## Cl₈RbTl₂W (P2/m)
r2SCAN+U+rVV10 results
electron effective mass for density of states calculations: 3.8 m_0
effective density of states in the conduction band at 300 K: 1.8e+20 cm^-3
energy separation to the next conduction band of the same spin: 0.17 eV
hole effective mass: 1.1 m_0
hole DOS mass mdh: 3.0 m_0
effective density of states for holes at T = 300 K: 1.3e+20 cm^-3

## CeCsLiTe₃ (P2₁/m)
r2SCAN+rVV10 results
electron effective mass for density of states calculations: 28 m_0
effective density of states in the conduction band at 300 K: 3.7e+21 cm^-3
CB1–CB2 separation: 0.00 eV
hole effective mass: 3.4 m_0
hole DOS mass mdh: 4.4 m_0
effective density of states for holes at T = 300 K: 2.3e+20 cm^-3

## Ca₂CrF₆ (P2₁/c)
r2SCAN+U results
electron effective mass for density of states calculations: 17 m_0
effective density of states in the conduction band at 300 K: 1.7e+21 cm^-3
energy separation to the next conduction band of the same spin: 0.00 eV
energy of the opposite-spin conduction band minimum above the CBM: 0.34 eV
hole DOS mass mdh: 22 m_0
effective density of states for holes at T = 300 K: 2.6e+21 cm^-3

## Br₂Cl₄TcTl₂ (I4/mmm)
r2SCAN+rVV10 results
electron effective mass for density of states calculations: 2.6 m_0
effective density of states in the conduction band at 300 K: 1e+20 cm^-3
energy separation to the next conduction band of the same spin: 0.03 eV
hole effective mass: 2.2 m_0
hole DOS mass mdh: 4.3 m_0
effective density of states for holes at T = 300 K: 2.2e+20 cm^-3